r2SCAN+U run on Cu5Bi2B4O14 (space group P-1) (remark: without scattering by spins) finished: lattice thermal conductivity along a at 300 K by the Boltzmann equation in r2SCAN+U = 1.58 W/(m K), lattice thermal conductivity along b at 300 K by the Boltzmann equation in r2SCAN+U = 1.92 W/(m K), lattice thermal conductivity along c at 300 K by the Boltzmann equation in r2SCAN+U = 1.87 W/(m K), lattice thermal conductivity in its best direction at 300 K by the Boltzmann equation in r2SCAN+U = 2.44 W/(m K), mean lattice thermal conductivity with one isotope of each element at 300 K by the Boltzmann equation in r2SCAN+U = 1.83 W/(m K)
r2SCAN+U run on BaFe(PO4)F2 (space group P21/c) (remark: without scattering by spins) finished: lattice thermal conductivity along a at 300 K by the Boltzmann equation in r2SCAN+U = 2.31 W/(m K), lattice thermal conductivity along b at 300 K by the Boltzmann equation in r2SCAN+U = 1.39 W/(m K), lattice thermal conductivity along c at 300 K by the Boltzmann equation in r2SCAN+U = 2.33 W/(m K), lattice thermal conductivity in its best direction at 300 K by the Boltzmann equation in r2SCAN+U = 2.52 W/(m K), mean lattice thermal conductivity with one isotope of each element at 300 K by the Boltzmann equation in r2SCAN+U = 1.90 W/(m K)
r2SCAN+U run on WMo2O6 (space group P42/mnm) (remark: without scattering by spins) finished: lattice thermal conductivity along a at 300 K by the Boltzmann equation in r2SCAN+U = 26.79 W/(m K), lattice thermal conductivity along b at 300 K by the Boltzmann equation in r2SCAN+U = 26.79 W/(m K), lattice thermal conductivity along c at 300 K by the Boltzmann equation in r2SCAN+U = 24.01 W/(m K), lattice thermal conductivity in its best direction at 300 K by the Boltzmann equation in r2SCAN+U = 26.79 W/(m K), mean lattice thermal conductivity with one isotope of each element at 300 K by the Boltzmann equation in r2SCAN+U = 26.63 W/(m K)
r2SCAN+U run on MnSrTeO6 (space group P312) (remark: without scattering by spins) finished: lattice thermal conductivity along a at 300 K by the Boltzmann equation in r2SCAN+U = 12.54 W/(m K), lattice thermal conductivity along b at 300 K by the Boltzmann equation in r2SCAN+U = 12.54 W/(m K), lattice thermal conductivity along c at 300 K by the Boltzmann equation in r2SCAN+U = 5.77 W/(m K), lattice thermal conductivity in its best direction at 300 K by the Boltzmann equation in r2SCAN+U = 12.54 W/(m K), mean lattice thermal conductivity with one isotope of each element at 300 K by the Boltzmann equation in r2SCAN+U = 10.41 W/(m K)
r2SCAN+U run on Ni4ZnO5 (space group C2/m) (remark: without scattering by spins) finished: lattice thermal conductivity along a at 300 K by the Boltzmann equation in r2SCAN+U = 18.64 W/(m K), lattice thermal conductivity along b at 300 K by the Boltzmann equation in r2SCAN+U = 22.74 W/(m K), lattice thermal conductivity along c at 300 K by the Boltzmann equation in r2SCAN+U = 18.80 W/(m K), lattice thermal conductivity in its best direction at 300 K by the Boltzmann equation in r2SCAN+U = 22.74 W/(m K), mean lattice thermal conductivity with one isotope of each element at 300 K by the Boltzmann equation in r2SCAN+U = 19.73 W/(m K)
r2SCAN+U run on NiBaF4 (space group Cmc21) (remark: without scattering by spins) finished: lattice thermal conductivity along a at 300 K by the Boltzmann equation in r2SCAN+U = 1.77 W/(m K), lattice thermal conductivity along b at 300 K by the Boltzmann equation in r2SCAN+U = 1.13 W/(m K), lattice thermal conductivity along c at 300 K by the Boltzmann equation in r2SCAN+U = 1.59 W/(m K), lattice thermal conductivity in its best direction at 300 K by the Boltzmann equation in r2SCAN+U = 1.77 W/(m K), mean lattice thermal conductivity with one isotope of each element at 300 K by the Boltzmann equation in r2SCAN+U = 1.50 W/(m K)
r2SCAN+U run on wolframite-type WNiO4 (remark: without scattering by spins) finished: lattice thermal conductivity along a at 300 K by the Boltzmann equation in r2SCAN+U = 8.43 W/(m K), lattice thermal conductivity along b at 300 K by the Boltzmann equation in r2SCAN+U = 6.89 W/(m K), lattice thermal conductivity along c at 300 K by the Boltzmann equation in r2SCAN+U = 12.36 W/(m K), lattice thermal conductivity in its best direction at 300 K by the Boltzmann equation in r2SCAN+U = 12.36 W/(m K), mean lattice thermal conductivity with one isotope of each element at 300 K by the Boltzmann equation in r2SCAN+U = 9.31 W/(m K)
r2SCAN+U run on orthorhombic VPO4 (space group Cmcm) (remark: without scattering by spins) finished: lattice thermal conductivity along a at 300 K by the Boltzmann equation in r2SCAN+U = 25.70 W/(m K), lattice thermal conductivity along b at 300 K by the Boltzmann equation in r2SCAN+U = 19.68 W/(m K), lattice thermal conductivity along c at 300 K by the Boltzmann equation in r2SCAN+U = 18.22 W/(m K), lattice thermal conductivity in its best direction at 300 K by the Boltzmann equation in r2SCAN+U = 25.70 W/(m K), mean lattice thermal conductivity with one isotope of each element at 300 K by the Boltzmann equation in r2SCAN+U = 21.22 W/(m K)
r2SCAN+U+rVV10 run on Li3As (space group P63/mmc) finished: lattice thermal conductivity along a at 300 K by the Boltzmann equation in r2SCAN+U = 3.53 W/(m K), lattice thermal conductivity along b at 300 K by the Boltzmann equation in r2SCAN+U = 3.53 W/(m K), lattice thermal conductivity along c at 300 K by the Boltzmann equation in r2SCAN+U = 3.38 W/(m K), share of the heat-carrying phonons' scattering that is by four-phonon collisions at 300 K by the Boltzmann equation in r2SCAN+U = 11.3 %, free path beyond which half of the heat is carried at 300 K by the Boltzmann equation in r2SCAN+U = 15.1 nm, mean lattice thermal conductivity with one isotope of each element at 300 K by the Boltzmann equation in r2SCAN+U = 3.50 W/(m K)
r2SCAN+U run on FeMg30CaO32 (space group P4/mmm) (remark: without scattering by spins) finished: lattice thermal conductivity along a at 300 K by the Boltzmann equation in r2SCAN+U = 25.84 W/(m K), lattice thermal conductivity along b at 300 K by the Boltzmann equation in r2SCAN+U = 25.84 W/(m K), lattice thermal conductivity along c at 300 K by the Boltzmann equation in r2SCAN+U = 27.56 W/(m K), lattice thermal conductivity in its best direction at 300 K by the Boltzmann equation in r2SCAN+U = 27.56 W/(m K), mean lattice thermal conductivity with one isotope of each element at 300 K by the Boltzmann equation in r2SCAN+U = 27.21 W/(m K)
r2SCAN+U run on V2Co2O7 (space group P21/c) (remark: without scattering by spins) finished: lattice thermal conductivity along a at 300 K by the Boltzmann equation in r2SCAN+U = 5.15 W/(m K), lattice thermal conductivity along b at 300 K by the Boltzmann equation in r2SCAN+U = 6.08 W/(m K), lattice thermal conductivity along c at 300 K by the Boltzmann equation in r2SCAN+U = 5.55 W/(m K), lattice thermal conductivity in its best direction at 300 K by the Boltzmann equation in r2SCAN+U = 6.08 W/(m K), mean lattice thermal conductivity with one isotope of each element at 300 K by the Boltzmann equation in r2SCAN+U = 5.64 W/(m K)
r2SCAN+U run on Mo2MgO4 (space group Fd-3m) (remark: without scattering by spins) finished: lattice thermal conductivity along a at 300 K by the Boltzmann equation in r2SCAN+U = 30.79 W/(m K), lattice thermal conductivity along b at 300 K by the Boltzmann equation in r2SCAN+U = 30.79 W/(m K), lattice thermal conductivity along c at 300 K by the Boltzmann equation in r2SCAN+U = 30.79 W/(m K), lattice thermal conductivity in its best direction at 300 K by the Boltzmann equation in r2SCAN+U = 30.79 W/(m K), mean lattice thermal conductivity with one isotope of each element at 300 K by the Boltzmann equation in r2SCAN+U = 33.30 W/(m K)
r2SCAN+U run on LiCrC2O6 (space group R-3) (remark: without scattering by spins) finished: lattice thermal conductivity along a at 300 K by the Boltzmann equation in r2SCAN+U = 13.27 W/(m K), lattice thermal conductivity along b at 300 K by the Boltzmann equation in r2SCAN+U = 13.27 W/(m K), lattice thermal conductivity along c at 300 K by the Boltzmann equation in r2SCAN+U = 4.11 W/(m K), lattice thermal conductivity in its best direction at 300 K by the Boltzmann equation in r2SCAN+U = 13.27 W/(m K), mean lattice thermal conductivity with one isotope of each element at 300 K by the Boltzmann equation in r2SCAN+U = 10.29 W/(m K)
r2SCAN+U run on Fe2Cu3CaSb2O12 (space group Pn-3) (remark: without scattering by spins) finished: lattice thermal conductivity along a at 300 K by the Boltzmann equation in r2SCAN+U = 8.25 W/(m K), lattice thermal conductivity along b at 300 K by the Boltzmann equation in r2SCAN+U = 8.25 W/(m K), lattice thermal conductivity along c at 300 K by the Boltzmann equation in r2SCAN+U = 8.25 W/(m K), lattice thermal conductivity in its best direction at 300 K by the Boltzmann equation in r2SCAN+U = 8.25 W/(m K), mean lattice thermal conductivity with one isotope of each element at 300 K by the Boltzmann equation in r2SCAN+U = 8.29 W/(m K)
r2SCAN+U run on CoAs2O6 (space group P-31m) (remark: without scattering by spins) finished: lattice thermal conductivity along a at 300 K by the Boltzmann equation in r2SCAN+U = 23.80 W/(m K), lattice thermal conductivity along b at 300 K by the Boltzmann equation in r2SCAN+U = 23.80 W/(m K), lattice thermal conductivity along c at 300 K by the Boltzmann equation in r2SCAN+U = 12.40 W/(m K), lattice thermal conductivity in its best direction at 300 K by the Boltzmann equation in r2SCAN+U = 23.80 W/(m K), mean lattice thermal conductivity with one isotope of each element at 300 K by the Boltzmann equation in r2SCAN+U = 20.02 W/(m K)
r2SCAN+U run on Cu2MgP2O8 (space group P1) (remark: without scattering by spins) finished: lattice thermal conductivity along a at 300 K by the Boltzmann equation in r2SCAN+U = 7.21 W/(m K), lattice thermal conductivity along b at 300 K by the Boltzmann equation in r2SCAN+U = 5.63 W/(m K), lattice thermal conductivity along c at 300 K by the Boltzmann equation in r2SCAN+U = 6.37 W/(m K), lattice thermal conductivity in its best direction at 300 K by the Boltzmann equation in r2SCAN+U = 7.63 W/(m K), mean lattice thermal conductivity with one isotope of each element at 300 K by the Boltzmann equation in r2SCAN+U = 6.20 W/(m K)